| formula | space group | system | functional | remark | result |
|---|---|---|---|---|---|
| amorphous In-Zn-O (In:Zn = 5:1) | - | - | HSE06 | a learned potential made the glass; this method's gaps are too narrow, to judge by measurements; larger cells give narrower gaps | calculated energy gap including band-tail states 1.86 eV |
| gallium arsenide (GaAs) | - | Cl$_{i}$, at the lowest point of the migration energy curve | PBEsol | a rival form or path lies close; the same calculation in r2SCAN missed its lab check | relaxation volume in charge state +1 with the Fermi level at the valence band maximum 25.7 Å3; relaxation volume ΔV$_{rel}$ of the +1 charge state, Fermi energy at the conduction band edge 42.8 Å3 |
| (Y, Ta) co-doped monoclinic Hf$_{0.5}$Zr$_{0.5}$O$_{2}$ (P21/c) with 6.25% Y and 6.25% Ta on the cation sites | - | coherent with the (001) plane of the polar phase at 0% biaxial strain, in its own most stable orientation, one SQS supercell (Hf$_{14}$Zr$_{14}$Y$_{2}$Ta$_{2}$O$_{64}$) | r2SCAN | not checked against measurements | pseudocubic lattice parameter, shortest axis 5.061 Å; intermediate edge length of the pseudocubic cell 5.273 Å; longest cell edge in the pseudocubic setting 5.297 Å |
| gas-phase reaction Fe(C6H6)(dmbd) → Fe(dmbd) + C6H6 | - | dmbd: 2,3-dimethylbutadiene | PBE0-D3(BJ) | - | smallest Fe-C interatomic distance to the leaving ligand in the reactant 2.055 Å; maximum Fe-C distance to the leaving ligand in the reactant 2.076 Å; total Mayer-Wiberg bond order to the leaving ligand 1.82; net Bader charge on the leaving group in the reactant -0.24 e; bond snapping energy (electronic, unrelaxed fragments) 240 kJ/mol |
| the gas-phase reaction Al(C2H5)2Cp → Al(C2H5)(CH2)Cp + CH3 | - | - | CCSD(T)//PBE0-D3(BJ) | not checked against measurements | reaction enthalpy at 298 K 340.0 kJ/mol |
| the aqueous cleavage of the Ti-N bond of Ti(OOH)(OH)2-NHTi(OH)3 (a cluster model of titanium nitride in peroxide) by HF | - | 3 further explicit waters, etchant at 1 mol/L, a path on which the metal first binds the new group | PBE0-D3(BJ)/SMD//B3LYP-D4 | this method missed its lab check; the metal has fewer neighbors than in many solids, so may react far more easily than its film; the metal may hold too few waters; ωB97M-V's barriers on metals are below measured ones; forms with a further bridge, which can be much lower, were left out | maximum Gibbs energy rise from the reactants or any minimum to a later transition state at 25 °C 33.2 kJ/mol; log10 of the per-bond transition state theory rate in s⁻¹ at 25 °C in 1 M etchant 7.0 |
| organosilicate glass (SiCOH) with two methyl groups to three Si (modelled as Si27C18O45H54) | - | reaction Si-O + H2 → Si-H + H-O of one molecule with one Si-O bond, at the bond with the lowest transition state found | r²SCAN+rVV10 | barely checked against measurements; the glass is a bond-switching model; probably about 0.2 eV too low, to judge by coupled cluster on molecules | E$_{a}$ (from the molecule's lowest state next to the bond) 2.36 eV |
| first transition state for H$_{2}$SO$_{4}$-assisted hydrolysis of the Si–N bond in the silicon nitride cluster model SiF$_{3}$-NHSiH$_{3}$ in aqueous solution | - | 3 further explicit waters, etchant at 1 mol/L, its parts already together, associative path; at this point: Si-O forms | ωB97M-V/SMD//B3LYP-D4 | - | Wiberg bond index of the Si–N bond to the leaving group 0.84; partial charge on the central Si from IAO population analysis 2.01 e; IAO charge on the leaving N -1.20 e; bond order (Wiberg) of the nascent Si–O bond 0.21 |
| cubic Y2O3 | Ia-3 | Al on Y's site next to interstitial H, in its lowest form at each charge | HSE06 | the supercell may bias an open shell's anisotropy; not checked against measurements | lowest (most negative or least positive) strain derivative of the formation energy among defect orientations, (001) biaxial tension, charge state +2, Fermi level at the valence band maximum 1 meV/%; (dE_f/dε_∥)_max over orientations, (001) biaxial strain, tension positive, q = +2, E$_{F}$ = E$_{VBM}$ 73 meV/%; strain derivative of the defect formation energy for uniaxial stress along [110] (tensile strain positive), charge state +2, E$_{F}$ at the VBM, minimum over defect orientations -58 meV/%; max. dE_f/dε over orientations (uniaxial stress ∥ [110], tensile ε > 0, q = +2, E$_{F}$ = E$_{VBM}$) 63 meV/% |
| hydroxylated monoclinic HfO$_{2}$($\bar{1}$11) surface (2.3 terminal OH/nm², 2.3 bridging OH/nm²) | - | surface O atom (bonded to O and 3 Hf; 1.4 Å below the adsorbate-free surface's top heavy atom) beside reacted F2 (split into 2 × F (on Hf)), coverage 0.76 × 10¹⁴ cm⁻² | HSE06 ΔSCF on r²SCAN+rVV10 geometries | its lab check passed, but had no case like this; other products may be lower; less sure, as electrons probably drifted into a level that the hole pulls down | O 1s binding energy (referenced to the vacuum level of the adsorbate-free surface, calibrated to one measured line) 538.30 eV; O 1s chemical shift referenced to the substrate's own O 1s line 3.10 eV |
| gallium phosphide (GaP) | #216 | Tl_Ga at the (111) CTB, rotational twin, charge state 0 | r²SCAN (VASP) | - | relaxation volume at a bulk-like site far from the fault plane 11.5 Å3 |
| α-cristobalite SiO$_{2}$(101) surface with 4.9 single silanol groups per nm² | - | N atom (in C8H19MoN2O; bonded to C and Mo; accepting an H bond from O) of the adsorbed product of the step O-Mo(NtBu)2(NMe2)* + H2O → O-Mo(NtBu)2(OH)* + HNMe2 (earlier: Mo(NtBu)2(NMe2)2 binds at O-H and loses NMe2 as HNMe2), coverage 0.61 × 10¹⁴ cm⁻² | r²SCAN ΔSCF on r²SCAN+rVV10 geometries | its lab check passed, but had no case like this; the product may have lower forms | N 1s binding energy (referenced to the vacuum level of the adsorbate-free surface, calibrated to one measured line) 402.93 eV |
| PdH | Fm-3m | r2SCAN structure | PBEsol + Boltzmann transport with a constant mean free path | not checked against measurements; the lattice has imaginary phonons at 295 K in one or more functionals | transverse Lorentz-force magnetoresistance Δρ/ρ (mean over three axes, B × MFP = 100 T nm) 0.041 %; transverse Lorentz-force magnetoresistance Δρ/ρ (mean over three axes, B × MFP = 1000 T nm) 3.1 %; orbital Δρ/ρ (B ∥ I, three-axis average, Bℓ = 100 T nm) 0.095 %; orbital Δρ/ρ (B ∥ I, three-axis average, Bℓ = 1000 T nm) 8.4 % |
| Co on the Ni site at the (110) twin boundary in MnP-type NiSi | - | ground-state solute position, one solute per 0.68 nm² of boundary | r2SCAN | - | shortest Co-Si distance from the solute 2.26 Å; shortest Co-Ni distance from the solute 2.62 Å; q$_{Bader}$ of the Co solute -0.67 e; Voronoi cell volume of the Co solute 10.9 Å3 |
| CHF$_{2}$CF$_{2}$⁻ formation from gaseous CHF$_{2}$CF$_{2}$CHF$_{2}$ by electron-induced dipolar dissociation with loss of CHF$_{2}$⁺ | - | parent molecule: 1,1,2,2,3,3-hexafluoropropane | PBE0-D3(BJ)//ωB97X-D3(BJ) | not checked against measurements | 0 K thermochemical limit for the reaction 11.13 eV |
| the aqueous equilibrium [Ge(H3SiO4)(OH)4]⁻ ⇌ [Ge(H2SiO4)(OH)4]²⁻ + H⁺ | - | ligand, in any protonation state: silicate | ωB97M-V/SMD//B3LYP-D4 with 12 explicit outer waters | this method missed its lab check; the method's mean absolute error on like measurements is 1.6 log units | pKa value at 25 °C 10.3; Δ$_{r}$G° at 25 °C 58.9 kJ/mol |
| the reaction Mo(CO)6* + O* → Mo(CO)5* + CO2* on Mo(111) | - | - | harmonic transition-state theory on rev-vdW-DF2 | this method missed its lab check on barriers; a lower minimum lies just before the saddle | log10 of the forward rate constant in s⁻¹ at 200 °C, per site at unit coverages -0.6; log10 of the forward rate constant in s⁻¹ at 300 °C, per site at unit coverages 1.9; log10 of the forward rate constant in s⁻¹ at 400 °C, per site at unit coverages 3.7 |
| bare NiAl(110) vs. amorphous SiO$_{2}$ (4.1 OH nm⁻²) | - | initial uptake of Mo(CO)6 with no inhibitor, p$_{precursor}$ = 10 Pa | transition-state theory on optB88-vdW//r²SCAN+rVV10 (no better than guessing on published processes) | r2SCAN+rVV10 missed its lab check on sticking probabilities; first steps on ideal surfaces, not a film's selectivity; one patch of a glass that a learned potential made; the limits are for a further step that takes 1 s or no time; the slab has a lower form; this approach missed its lab check on selectivity | log₁₀ of uptake rate on NiAl(110) over SiO$_{2}$ (lower limit, 350 °C) -0.1; upper bound of the log10 uptake-rate ratio of NiAl(110) to SiO$_{2}$ at 350 °C 2.4 |
| single Ru adatom at a B step (with a triangular microfacet) of Ru(0001), with W in every third edge site | - | - | r²SCAN+rVV10 | the slab's magnetism may be an artefact; the added element's arrangement is assumed | energy at the lower step edge relative to the terrace -0.685 eV |
| hydroxyl-covered α-Al$_{2}$O$_{3}$(0001) surface bearing 15.3 bridging OH groups nm⁻² | - | reaction O-H* + W(NtBu)2(NMe2)2 → O-W(NtBu)2(NMe2)* + HNMe2 (first ligand exchange), 1.37 nm² supercell | rev-vdW-DF2//r²SCAN+rVV10 | r2SCAN+rVV10 missed its lab check on barriers; a lower path may exist | ΔE‡ (from the adsorbed state) 0.75 eV; transition state energy with respect to the isolated reactants -0.08 eV |
| pair of neutral Cu and Ba atoms in vacuum | - | lowest-energy state found, classical scattering from the repulsive branch, as a function of c.m. collision energy | scalar-relativistic MP2 | not checked against measurements; less sure, as one determinant describes the pair poorly | σ$_{m}$ at 100 eV 4.39 Å²; σ$_{m}$ at 300 eV 2.81 Å²; σ$_{m}$ at 1000 eV 1.60 Å²; σ$_{m}$ at 3000 eV 0.847 Å² |
| pair of neutral O and Na atoms in vacuum | - | most stable electronic state found within the spin-unrestricted approach | scalar-relativistic r²SCAN | - | excess of α over β electrons at an interatomic distance of 0.3 Å 1; excess of α over β electrons at an interatomic distance of 0.35 Å 1; excess of α over β electrons at an interatomic distance of 0.45 Å 1; excess of α over β electrons at an interatomic distance of 0.5 Å 1; excess of α over β electrons at an interatomic distance of 0.6 Å 1; excess of α over β electrons at an interatomic distance of 0.7 Å 1 |
| the Σ17 (223)[1-10] symmetric tilt grain boundary in fcc Rh | - | - | r2SCAN | - | minimum Rh-Rh distance 2.56 Å |
| bare W(110) | - | reaction HBpin → C6H12BO2* + H* (by C-H scission; HBpin = pinacolborane), 1.13 nm² cell | RPBE//r²SCAN+rVV10 | not checked against measurements | ΔE$_{rxn}$ (separated reactants → adsorbed products) -0.50 eV |
| the gas-phase reaction Al(N(CH3)2)2(iPr-amd) → Al(CH3CH(CH3)NC(CH3)NCHCH3)(N(CH3)2)2 + CH3 | - | iPr-amd: N,N'-diisopropylacetamidinate | rev-vdW-DF2//PBE0-D3(BJ) | not checked against measurements | reaction enthalpy at 298 K 301.3 kJ/mol |
| amorphous Ga-Zn-O with Ga:Zn = 5:1 | - | Ga atom (bonded to 5 O; to 4 O without the defect; 2.30 Å from the defect) at interstitial H (charge -1; as a hydroxyl; nearest metals Ga at 2.3 Å, Ga at 2.4 Å, Ga at 2.4 Å, Ga at 2.9 Å and Ga at 3.0 Å) | HSE06 on r²SCAN geometries | such values missed their lab check; a learned potential made the glass; metals trap two of the electrons, and in HSE06 such forms are almost never as stable as charge +1 | ⁷¹Ga quadrupole coupling C_Q (eQV_zz/h) 12.8 MHz |
| AlH(CH$_{3}$)$_{2}$I(a) → AlH(CH$_{3}$)$_{2}$(a) + I(a) on the Al-terminated (001) face of θ-CuAl$_{2}$ | - | - | rev-vdW-DF2 | this method missed its lab check; the top lies below the separated reactants or products | activation energy from the adsorbed reactant -0.01 eV |
| bare TiN(100) | - | reaction [C2H5O]* + Mo(NtBu)2(NMe2)2 → NMe2* + [C2H5O]Mo(NtBu)2(NMe2) (Mo(NtBu)2(NMe2)2 = bis(tert-butylimido)bis(dimethylamido)molybdenum) at a full inhibitor layer of ethanol (bound by EtOH → C2H5O* + ½ H2; 6.7 per nm²), less one molecule per cell,, 1.78 nm² cell | rev-vdW-DF2//r²SCAN+rVV10 | not checked against measurements; from a constrained structure, not a true saddle | TS energy relative to separated reactants 2.39 eV; barrier height measured from the adsorbed state 2.95 eV |
| AlN (wurtzite), In content 4.17% and Lu content 4.17% of cation sites | - | zero external stress, random alloy modelled by one Al$_{44}$In$_{2}$Lu$_{2}$N$_{48}$ SQS | HSE06 | this method missed its lab check | calculated VBM–CBM gap (counting any defect levels) 5.0 eV |
| β-Si$_{3}$N$_{4}$(0001) with OH and NH coverages of 6.0 and 6.0 nm⁻² | - | etch step (*N)2(*NH)Si(OH) + HF(g) → (*N)(*NH)SiF(OH) + *NH (HF breaking the Si-N back bond (to *N), with a neighbouring group of the surface as the proton's relay), cell area 1.50 nm² | HSE06-D3(BJ)//r²SCAN+rVV10 | r2SCAN+rVV10 missed its lab check on barriers; the surface is metastable, as it has a lower form | barrier height ΔE‡ above the adsorbed pre-reaction complex 1.53 eV; barrier height relative to the separated reactants 1.01 eV; reverse barrier from an intermediate 0.91 eV; overall reaction barrier, taken as the greatest climb from any state to one after it 1.53 eV |
| pair of neutral K and Ba atoms in vacuum | - | most stable electronic state found within the spin-unrestricted approach | scalar-relativistic r²SCAN | spin-contaminated, so the true ground state's may differ | excess of α over β electrons at an interatomic distance of 0.3 Å 1; excess of α over β electrons at an interatomic distance of 0.35 Å 1; excess of α over β electrons at an interatomic distance of 2.2 Å 1; excess of α over β electrons at an interatomic distance of 2.4 Å 1; excess of α over β electrons at an interatomic distance of 2.6 Å 1; excess of α over β electrons at an interatomic distance of 2.8 Å 1 |
| the gas-phase dissociative electron attachment e⁻ + Ga(tBu) → Ga + tBu⁻ | - | - | CCSD(T)//ωB97X-D3(BJ) | not checked against measurements | 0 K thermochemical limit for the reaction 2.24 eV |